amorphous indium gallium zinc oxide with an atomic ratio of In:Ga:Zn = 1:4:1, Ga atom (bonded to 5 O; 3.52 Å from the defect) at an O vacancy (charge 0; the missing O was bonded to 1 In, 2 Ga and 1 Zn; nearest metals Ga at 1.5 Å, Zn at 1.8 Å, In at 2.3 Å, Ga at 2.8 Å and Zn at 3.1 Å) | LAK on r²SCAN geometries (remark: such values missed their lab check; a learned potential made the glass) | ⁷¹Ga quadrupole coupling constant (C_Q) 12.0 MHz
amorphous In-Ga oxide (In:Ga = 1:5), Ga atom (bonded to 5 O; to 4 O without the defect; 3.56 Å from the defect) at an O vacancy (charge +2; the missing O was bonded to 1 In and 2 Ga; nearest metals In at 2.3 Å, Ga at 2.5 Å, Ga at 2.9 Å, Ga at 3.1 Å and Ga at 3.3 Å) | HSE06 on r²SCAN geometries (remark: such values missed their lab check; a learned potential made the glass; includes a lasting rearrangement of the glass) | ⁷¹Ga quadrupole coupling constant (C_Q) 18.1 MHz